Computed values

Compound	Space group	Theory	Remark	Electron band mass [mₑ]
CdZn3GeO6	#160	r2SCAN+D3(BJ)	doubtful: the gap is so narrow that the bands may be inverted	0.12
ZrRuTe	F-43m	PBEsol	-	0.41
Zr3Pd4BiAs3	I222	HSE06	-	0.39
MgGa4As4Se	#160	TPSS	-	0.04
RbLiZnSe2	#119	LDA	-	0.17
ordered Cd0.25Hg0.25Zn0.5S	#82	r2SCAN+D3(BJ)	-	0.15
BaSr2Pb3Se4S2	#5	r²SCAN	-	0.27
BaTiP2O8	P-3m1	HSE06	doubtful	1.22
CsBa2TlI6	#146	PBEsol	doubtful	1.36
YSc2In2N5	#12	PBEsol	-	0.48
Cs3LaLu2S6	#8	r²SCAN	doubtful	0.57
B4P2AsSb	P-4m2	LDA	-	0.30
BeAg2SiSe4	#82	r²SCAN	-	0.17
In4SeS3	Cm	rVV10	doubtful: the gap is so narrow that the bands may be inverted	0.07
ordered Ga0.625Al0.375P	#156	EV93	doubtful	0.37
HgPb2I3Cl	#8	r²SCAN	-	0.43
Ba2PbSnO6	#12	PBEsol	-	0.47
GaAlBP3	#156	AM05	-	0.40
In5GaP6	#115	PBEsol	-	0.06
LiCaAs	#194	WC	-	0.46
SbSeO	I4/mmm	HSE06	doubtful	0.27
ordered Cd0.6Zn0.4S0.6Se0.4	#160	HSE06	-	0.15
Na2AuCuSe2	#12	r²SCAN	-	0.32
CuSiAsS	#160	r²SCAN	-	0.25